Computed values

gas-phase dissociative electron attachment e⁻ + Mo(NtBu)(OH)2 → Mo(NtBu)(OH) + OH⁻ by r²SCAN-D4//ωB97X-D3(BJ) (remark: not checked against measurements; a ground state's spin is unsure) -> E_th (thermochemical, 0 K) 2.49 eV
fragmentation of gaseous Nb(NH₂)₂ into Nb(NH₂) and NH₂⁻ upon electron capture by CCSD(T)//ωB97X-D3(BJ) (remark: not checked against measurements) -> E_th (thermochemical, 0 K) 3.36 eV
the gas-phase dissociative ionization e⁻ + GeCl3(NMe2) → GeCl2(NMe2)⁺ + Cl + 2 e⁻ by PBE0-D3(BJ)//ωB97X-D3(BJ) (remark: not checked against measurements) -> E_th (thermochemical, 0 K) 11.10 eV
Cl⁻ production by DEA to gas-phase LaCl₂(NCO) with LaCl(NCO) as the neutral fragment by B2GP-PLYP-D3(BJ)//ωB97X-D3(BJ) (remark: not checked against measurements) -> E_th (thermochemical, 0 K) 1.76 eV
gas-phase dissociative electron attachment e⁻ + W(NtBu)2(NMe2)2 → W(NtBu)2(NMe2) + NMe2⁻ by PBE0-D3(BJ)//ωB97X-D3(BJ) (remark: not checked against measurements) -> E_th (thermochemical, 0 K) 3.22 eV
Cl-loss channel forming LaCl₂(PH₃)⁻ in DEA to gaseous LaCl₃(PH₃) by CCSD(T)//ωB97X-D3(BJ) (remark: not checked against measurements; a ground state's spin is unsure) -> E_th (thermochemical, 0 K) 4.39 eV
gas-phase dissociative ionization e⁻ + BMe3(NMe3) → BMe2(NMe3)⁺ + CH3 + 2 e⁻ by PBE0-D3(BJ)//ωB97X-D3(BJ) (remark: not checked against measurements) -> E_th (thermochemical, 0 K) 8.13 eV
gas-phase dissociative ionization e⁻ + O2 → O⁺ + O + 2 e⁻, parent molecule: oxygen by PBE0-D3(BJ)//ωB97X-D3(BJ) (remark: not checked against measurements) -> E_th (thermochemical, 0 K) 19.11 eV
gas-phase dissociative ionization e⁻ + Ni(CO)3(NCMe) → Ni(CO)3 + MeCN⁺ + 2 e⁻, NCMe: acetonitrile by B2GP-PLYP-D3(BJ)//ωB97X-D3(BJ) (remark: not checked against measurements; the double hybrid and the other functionals disagree) -> E_th (thermochemical, 0 K) 13.20 eV
gas-phase dissociative electron attachment e⁻ + BCl2(NMe3) → BCl2⁻ + NMe3 by PBE0-D3(BJ)//ωB97X-D3(BJ) (remark: not checked against measurements) -> E_th (thermochemical, 0 K) 0.30 eV
gas-phase dissociative electron attachment e⁻ + InMeCl → InCl + CH3⁻ by r²SCAN-D4//ωB97X-D3(BJ) (remark: not checked against measurements) -> E_th (thermochemical, 0 K) 0.70 eV
process e⁻ + GaCl(NH₃) → GaCl⁻ + NH₃ (DEA, gas phase) by B2GP-PLYP-D3(BJ)//ωB97X-D3(BJ) (remark: not checked against measurements) -> E_th (thermochemical, 0 K) 0.22 eV